1. intermetallic BaCuZnGa$_2$ (space group I$\bar{4}$m2, tetragonal): r²SCAN (remark: metallic, and in good metals electrons carry most of the heat) bulk over shear modulus 2.68, longitudinal sound speed 3.58 km/s, transverse sound speed 1.79 km/s, mean sound speed 2.00 km/s, Debye temperature 215 K, minimum lattice thermal conductivity 0.52 W/(m K)
2. barium gold germanide (Ba$_8$Au$_5$Ge) (space group I$\bar{4}$, tetragonal): r²SCAN volume 36.6 Å³/atom
3. B$_3$Eu$_5$FO$_9$ (space group Pnma, orthorhombic): r²SCAN shifted to the HSE06 gap refractive index at long wavelengths 1.92, electronic permittivity 3.69, refractive index at 589 nm 2.03, birefringence at long wavelengths 0.026, birefringence at 589 nm 0.065, onset of direct absorption at 1 per μm 2.46 eV
4. Rb2K3NaF6 (space group C2/m): r²SCAN distance to the next valence band 0.00 eV
5. barium gadolinium palladium oxide (Ba$_4$GdPd$_3$O$_{12}$) (space group C2/m, monoclinic): r²SCAN states at the Fermi level per eV per atom of its element (Ba 5d) 0.064, states at the Fermi level per eV per atom of its element (Gd 5d) 0.021, states at the Fermi level per eV per atom of its element (Gd 4f) 0.16, states at the Fermi level per eV per atom of its element (Pd 4d) 0.79, states at the Fermi level per eV per atom of its element (O 2p) 0.44
6. GaAl2N3 (space group Cm): r²SCAN with spin–orbit coupling valence spin splitting 1 meV, valence spin splitting coefficient α 0.14 eV Å, conduction spin splitting 0.00 meV
7. copper iron chromium selenide (CuFeCr$_4$Se$_8$) (space group F$\bar{4}$3m, cubic): r²SCAN net magnetic moment 0.50 μB/atom
8. trigonal yttrium manganese oxide (YMn2O6) (space group P-31m): r²SCAN+U calculated whole band gap of the insulating spin 3.70 eV
9. intermetallic Sc$_2$Pt$_3$Cu$_2$ (space group C2/m, monoclinic): r²SCAN plasma frequency 4.79 eV, rms Fermi velocity 5.75 ×10⁵ m/s, resistivity times mean free path 13.0 ×10⁻¹⁶ Ω m², lowest plasma frequency 4.03 eV, highest plasma frequency 5.59 eV, resistivity times mean free path along best axis 9.76 ×10⁻¹⁶ Ω m²
10. intermetallic Ba$_2$SrZn$_3$ (space group P4/mmm, tetragonal): r²SCAN states at the Fermi level per eV per atom of its element (Ba 5d) 0.90, states at the Fermi level per eV per atom of its element (Sr 4d) 0.77, states at the Fermi level per eV per atom of its element (Zn 3d) 0.005
11. Ca4BiTe2I (space group I4/mmm): r²SCAN+rVV10 hole mass (in the ab plane) 1.3 m_e, hole mass (along c) 0.30 m_e
12. intermetallic WCrNiIr (space group Pmmm, orthorhombic): r²SCAN mean Bader charge (W) 0.67 e, mean Bader charge (Cr) 0.76 e, mean Bader charge (Ni) -0.26 e, mean Bader charge (Ir) -1.17 e